With r²SCAN+rVV10, we obtain for C$_{12}$H$_{32}$Se$_2$Si$_4$ (P-1) a ratio of bulk modulus to shear modulus of 2.16, a P-wave velocity V$_P$ of 3.16 km s⁻¹, a sound velocity v$_T$ (shear mode) of 1.69 km s⁻¹, a mean sound speed of 1.89 km s⁻¹, a Θ$_D$ of 260 K and a minimum phonon thermal conductivity of 0.78 W m-1 K-1.

With r2SCAN, we obtain for Zn$_2$CdMgO$_4$ (I-42m) a ratio of bulk modulus to shear modulus of 3.75, a P-wave velocity V$_P$ of 5.74 km s⁻¹, a sound velocity v$_T$ (shear mode) of 2.55 km s⁻¹, a mean sound speed of 2.87 km s⁻¹, a Θ$_D$ of 366 K and a minimum phonon thermal conductivity of 1.1 W m-1 K-1.

With r2SCAN, we obtain for LaY3Al2 (Pmc21) (remark: metallic, and in good metals electrons carry most of the heat) a ratio of bulk modulus to shear modulus of 2.02, a P-wave velocity V$_P$ of 4.31 km s⁻¹, a sound velocity v$_T$ (shear mode) of 2.35 km s⁻¹, a mean sound speed of 2.62 km s⁻¹, a Θ$_D$ of 258 K and a minimum phonon thermal conductivity of 0.55 W m-1 K-1.

With r2SCAN, we obtain for TaTi (P2$_1$/m) (remark: metallic, and in good metals electrons carry most of the heat) a ratio of bulk modulus to shear modulus of 2.97, a P-wave velocity V$_P$ of 4.43 km s⁻¹, a sound velocity v$_T$ (shear mode) of 2.14 km s⁻¹, a mean sound speed of 2.40 km s⁻¹, a Θ$_D$ of 275 K and a minimum phonon thermal conductivity of 0.72 W m-1 K-1.

Calculations on AlMn$_2$ (Cmcm) with r2SCAN (remark: metallic, and in good metals electrons carry most of the heat) yield a ratio of bulk modulus to shear modulus of 1.24, a P-wave velocity V$_P$ of 5.27 km s⁻¹, a sound velocity v$_T$ (shear mode) of 3.29 km s⁻¹, a mean sound speed of 3.62 km s⁻¹, a Θ$_D$ of 446 K and a minimum phonon thermal conductivity of 1.1 W m-1 K-1.

Calculations on Cu$_2$RhSc$_8$ (C2/m) with r2SCAN (remark: metallic, and in good metals electrons carry most of the heat) yield a ratio of bulk modulus to shear modulus of 2.17, a P-wave velocity V$_P$ of 5.38 km s⁻¹, a sound velocity v$_T$ (shear mode) of 2.87 km s⁻¹, a mean sound speed of 3.21 km s⁻¹, a Θ$_D$ of 351 K and a minimum phonon thermal conductivity of 0.83 W m-1 K-1.

Calculations on IrSnBiO$_6$ (P-31c) with r2SCAN yield a ratio of bulk modulus to shear modulus of 2.40, a P-wave velocity V$_P$ of 4.98 km s⁻¹, a sound velocity v$_T$ (shear mode) of 2.58 km s⁻¹, a mean sound speed of 2.89 km s⁻¹, a Θ$_D$ of 362 K and a minimum phonon thermal conductivity of 1.0 W m-1 K-1.

With r2SCAN, we obtain for MgAuAl (Pnma) (remark: metallic, and in good metals electrons carry most of the heat) a ratio of bulk modulus to shear modulus of 2.92, a P-wave velocity V$_P$ of 4.23 km s⁻¹, a sound velocity v$_T$ (shear mode) of 2.05 km s⁻¹, a mean sound speed of 2.31 km s⁻¹, a Θ$_D$ of 262 K and a minimum phonon thermal conductivity of 0.68 W m-1 K-1.